Within DFT-PBEsol, the point defect In_Sb⁰ (site 1 of 5) in monoclinic In₆AlAs₂Sb₅ [Cm, monoclinic] (42-atom host supercell) (remark: doubtful: it relaxed to a cell whose proportions differ from the given one's by over 8%) is found to have a calculated highest occupied to lowest unoccupied eigenvalue gap of 0.000 eV.

The point defect V_Te⁰ (site 4 of 4) in monoclinic SnGeTe₂ [Pm, monoclinic] (32-atom host supercell) was studied in hybrid DFT (HSE06), where its calculated highest occupied to lowest unoccupied eigenvalue gap equals 0.000 eV.

Within DD-PBE0, the point defect V_S⁰ (site 1 of 4) in trigonal HfSn₃S₄Se₄ [P3m1, trigonal] (36-atom host supercell) is found to have a calculated highest occupied to lowest unoccupied eigenvalue gap of 0.000 eV.

Within rVV10, the point defect W_Sb (site 2 of 2) in hexagonal GeSb₄Te₇ [P-3m1, trigonal] (site fraction 1/16) is found to have a calculated highest occupied to lowest unoccupied eigenvalue gap of 0.055 eV.

Within PBE0, Zn substituting for Li in LiBa2CuP2 [P-6m2] (1 in 4) (remark: doubtful: a missing or small moment may come from starting with too little spin, or none) is found to have a calculated highest occupied to lowest unoccupied eigenvalue gap of 0.000 eV, a total spin magnetic moment of the cell of 0.000 μ_B and a largest local spin magnetic moment μ_spin of 0.000 μ_B.

The point defect Pb_In (site 2 of 5) in trigonal In₅AlAs₄Sb₂ [P3m1, trigonal] (site fraction 1/15) was studied in GAM, where its calculated highest occupied to lowest unoccupied eigenvalue gap equals 0.000 eV.

S substituting for P (site 3 of 4) in Ga2AlP2As [P3m1] (1 in 12) was studied in DFT-PBEsol, where its calculated highest occupied to lowest unoccupied eigenvalue gap equals 0.000 eV.

Te substituting for Ca in Ca2Nb2O7 [Fd-3m] (1 in 8) was studied in r2SCAN0, where its calculated highest occupied to lowest unoccupied eigenvalue gap equals 2.192 eV, its total spin magnetic moment of the cell equals 2 μ_B and its largest local spin magnetic moment μ_spin equals 0.585 μ_B.

The point defect Sn_S in β-CuCNS [P6₃mc, hexagonal] (site fraction 1/8) was studied in DD-r2SCANH, where its calculated highest occupied to lowest unoccupied eigenvalue gap equals 0.000 eV.

P substituting for O (site 2 of 4) in ScCu4In3O8 [P2/m] (1 in 16) was studied in hybrid DFT (HSE06), where its calculated highest occupied to lowest unoccupied eigenvalue gap equals 0.000 eV, its total spin magnetic moment of the cell equals 1 μ_B and its largest local spin magnetic moment μ_spin equals 0.268 μ_B.

Within GW (G0W0 from r2SCAN), the point defect Hg_Tl in trigonal CsTlTe [P3m1, trigonal] (site fraction 1/9) is found to have a calculated highest occupied to lowest unoccupied eigenvalue gap of 0.985 eV.

The point defect P_O (5-fold site) in perovskite YTiO₃ [Pnma, orthorhombic] (site fraction 1/24) was studied in HISS, where its calculated highest occupied to lowest unoccupied eigenvalue gap equals 1.771 eV, its total spin magnetic moment of the cell equals 7 μ_B and its largest local spin magnetic moment μ_spin equals 0.763 μ_B.

The point defect Cr_Ge in chalcopyrite CdGeAs₂ (Cr doping level: 25%) was studied in CAM-B3LYP (remark: doubtful: the run may have ended in a false, metastable or unconverged electronic or spin state), where its calculated highest occupied to lowest unoccupied eigenvalue gap equals 0.000 eV.

P substituting for As (site 4 of 4) in In7GaAs4Sb4 [Pm] (1 in 8) was studied in hybrid DFT (HSE06), where its calculated highest occupied to lowest unoccupied eigenvalue gap equals 0.016 eV.

Within HISS, the point defect P_Se (next to 1 Rh and 2 Sb) in a sheet of RhSbSe₄ (site fraction 1/24) is found to have a calculated highest occupied to lowest unoccupied eigenvalue gap of 0.941 eV, a total spin magnetic moment of the cell of 1 μ_B and a largest local spin magnetic moment μ_spin of 0.335 μ_B.

The point defect Asᵢ⁰ in trigonal InAl₅PAs₅ [P3m1, trigonal] (48-atom host supercell) was studied in r2SCAN+D3(BJ), where its calculated highest occupied to lowest unoccupied eigenvalue gap equals 0.000 eV.

Within optB88-vdW, the point defect Se_Cl (site 3 of 3) in orthorhombic Zn₂Cl₃Br [Pmm2, orthorhombic] (site fraction 1/12) is found to have a calculated highest occupied to lowest unoccupied eigenvalue gap of 0.722 eV.

P substituting for As (site 6 of 6) in In6AlAs6Sb [R3m] (16.7% P) was studied in optB88-vdW, where its calculated highest occupied to lowest unoccupied eigenvalue gap equals 0.000 eV.

tetragonal In₂GaPSb₂ [I-4m2, tetragonal] was studied in optB88-vdW, where its calculated highest occupied to lowest unoccupied eigenvalue gap equals 0.000 eV.

Within hybrid DFT (HSE06), a neutral In-on-Bi antisite in Ag4InBi [F-43m] (24-atom cell) is found to have a calculated highest occupied to lowest unoccupied eigenvalue gap of 0.000 eV.

Within DD-RSH-CAM, a neutral O vacancy (site 1 of 8) in Na2Te3Mo3O16 [C2] (24-atom cell) is found to have a calculated highest occupied to lowest unoccupied eigenvalue gap of 3.043 eV.

The point defect B_C in tetragonal HgCoC₄N₄S₄ [I-4, tetragonal] (B doping level: 25%) was studied in hybrid DFT (HSE06), where its calculated highest occupied to lowest unoccupied eigenvalue gap equals 1.412 eV, its total spin magnetic moment of the cell equals 4 μ_B and its largest local spin magnetic moment μ_spin equals 2.844 μ_B.

Within DFT (r2SCAN), In3Ga2As2Sb3 [R3m] is found to have a calculated highest occupied to lowest unoccupied eigenvalue gap of 0.000 eV.

The point defect N_O (site 4 of 4) in monoclinic GdBiO₃ [Cm, monoclinic] (N doping level: 16.7%) was studied in hybrid DFT (HSE06), where its calculated highest occupied to lowest unoccupied eigenvalue gap equals 2.170 eV, its total spin magnetic moment of the cell equals 15 μ_B and its largest local spin magnetic moment μ_spin equals 6.926 μ_B.

Within DFT (LDA), rhombohedral In₇P₆As [R3m, rhombohedral] is found to have a calculated highest occupied to lowest unoccupied eigenvalue gap of 0.069 eV.

Within r2SCAN+rVV10, the point defect Si_Fe⁰ (next to 2 Mn and 6 Si) in trigonal MnFeSi [P3m1, trigonal] (36-atom host supercell) (remark: not the ground state; doubtful) is found to have a calculated highest occupied to lowest unoccupied eigenvalue gap of 0.000 eV.

Within rVV10, Cl substituting for S in Sb2SSe2 [R3m] (1 in 7) is found to have a calculated highest occupied to lowest unoccupied eigenvalue gap of 0.000 eV.

The point defect As_S (next to 4 Bi) in orthorhombic SrBi₂S₄ [Cmcm, orthorhombic] (As doping level: 4.17%) was studied in OFR2, where its calculated highest occupied to lowest unoccupied eigenvalue gap equals 0.332 eV.

Within DFT-PBEsol, the point defect Sb_P in tetragonal KAg₂PSe₄ [I-42m, tetragonal] (site fraction 1/4) is found to have a calculated highest occupied to lowest unoccupied eigenvalue gap of 0.127 eV.

Within hybrid DFT (HSE06), orthorhombic Ba₁₂Sr₃PTe₁₄ [Fmm2, orthorhombic] is found to have a calculated highest occupied to lowest unoccupied eigenvalue gap of 0.000 eV.

Within rev-vdW-DF2, the point defect Cr_Mo in hexagonal MoWS₂Te₂ [P-6m2, hexagonal] (site fraction 1/4) is found to have a calculated highest occupied to lowest unoccupied eigenvalue gap of 0.000 eV.

Within DFT-PBEsol, the point defect Ge_Si⁰ (site 1 of 6) in monoclinic Sn₃GeSi₆ [Cm, monoclinic] (30-atom host supercell) is found to have a calculated highest occupied to lowest unoccupied eigenvalue gap of 0.000 eV.